Computed values

| Crystal | Symmetry | System | Method | Remark | Result | lab value |
|---|---|---|---|---|---|---|
| PtPdTe3S | #156 | - | r2SCAN+D3(BJ) | doubtful: the average over energy may be far from the value at the Fermi level itself, and can even change the other way | mean density of states in a window of roughly ±0.2 eV centred on E_F 0.461 states/eV per atom | - |
| HfSiO4 | I41/amd | - | DFT (r2SCAN) | - | a-axis lattice constant 6.556 Å; c-axis length 5.966 Å; volumetric mass density 7.010 g cm⁻³; mean nearest-neighbor separation 1.704 Å; shortest interatomic distance d_min 1.624 Å | a = 6.572, c = 5.963 Å (zircon), density 6.95 g/cm³ (zircon type (hafnon), synthetic) |
| Hf3Fe | #63 | - | DFT (r2SCAN) | - | volumetric mass density 12.89 g cm⁻³; a-axis lattice constant 3.218 Å; c-axis length 8.754 Å; average distance from Hf to its 2 nearest neighbors 2.559 Å | - |
| MnCoPt2Ni2 (001) surface | #10 | 19.0 Å film | hybrid DFT (HSE06) | - | mean density of states in a window of roughly ±0.2 eV centred on E_F 0.230 states/eV per atom; electron spin polarization in an energy window around E_F -15.94 %; largest local spin magnetic moment μ_spin 4.026 μB | - |